Simulation summary

Al4CaO8Sr in F-43m, #216
functional: MACE-MPA-0 (machine-learned potential)
formation enthalpy: -2.98 eV atom⁻¹

titanium nitride
functional: PET-OMAD-S (machine-learned potential)
formation enthalpy: -1.97 eV atom⁻¹
measured: formation enthalpy -336.2 kJ/mol (B1, 298 K)

Cd5S2Te3 in Imm2
functional: r²SCAN
formation enthalpy: -0.64 eV atom⁻¹

ZnHfO3 in R3c
functional: r2SCAN+rVV10
formation enthalpy: -2.91 eV atom⁻¹

CuRu2Ti3 in P4/mmm, #123
functional: OFR2
remark: doubtful: it includes the strain energy of another functional's geometry
formation enthalpy: -0.53 eV atom⁻¹

Sc2Pb in P63/mmc
functional: LDA
formation enthalpy: -0.43 eV atom⁻¹

GeO8Pb2Si in C2/m, #12
functional: r2SCAN+rVV10
formation enthalpy: -1.57 eV atom⁻¹

FrNa2O4Ta in I-42m, #121
functional: r²SCAN
formation enthalpy: -2.40 eV atom⁻¹